According to rev-vdW-DF2, the reaction Hdmap* → dmap* + H* on Al-terminated NiAl(100) (Hdmap: 1-dimethylamino-2-propanol, dmap: 1-dimethylamino-2-propoxide) (remark: this method missed its lab check) has a transition-state energy relative to the adsorbed reactant of 0.12 eV and an apparent activation energy relative to the gas-phase reactant of -1.50 eV. According to rev-vdW-DF2, the reaction CH4* → CH3* + H* on Mo(321) precovered with 7.2 CH3 per nm² (1.11 nm² cell) (remark: this method missed its lab check on clean surfaces' barriers; the search may have missed a lower arrangement of the layer) has a transition-state energy relative to the adsorbed reactant of 0.99 eV, a reverse reaction barrier with respect to separately adsorbed products of 1.41 eV, an apparent activation energy relative to the gas-phase reactant of 0.79 eV and a transition-state energy relative to that on the clean surface, both referenced to the gas phase of 0.50 eV.